Calculated properties

Al on Hf's site in monoclinic HfO2 (P21/c) was studied in hybrid DFT (HSE06) (remark: the host's gap may be too narrow; not checked against measurements), where its transition level above valence band (+1/-1) equals 1.15 eV and its transition level below conduction band (+1/-1) equals 4.53 eV.